First-principles data

When CoAsS (P2/m, No. 10) is calculated with revTPSS, the electronic density of states near the Fermi level (within about 0.2 eV) is 0.478 states/eV per atom.
We ran DFT-PBEsol on Ti6GaSn (Pmm2) and found that its electronic density of states near the Fermi level (within about 0.2 eV) is 0.936 states/eV per atom.